Computed values

DFT (PBEsol) predicts that a sheet of ordered CrSe0.5Te0.5 (P4mm) (1 layer) (remark: doubtful) has a magnetic moment of 0.18 μB/atom.